First-principles data

- La2SeS2 [Cmc21, No. 36]: r²SCAN+rVV10 shortest La–S distance 2.90 angstrom, shortest La–Se distance 3.01 angstrom
- RbNp2Br7 [Cmmm, No. 65]: r²SCAN+rVV10 μ_Np 3.76 Bohr magnetons
- Sr2Rh3Si [R-3m]: r2SCAN imaginary dielectric function ε2 (interband only) at 3 eV 8.8, imaginary dielectric function ε2 (interband only) at 5 eV 6.4
- Sr2CaN [Immm, No. 71]: r²SCAN+rVV10 real part ε1 of the complex permittivity for 633 nm light 1.9, imaginary dielectric function ε2(633 nm) 3.2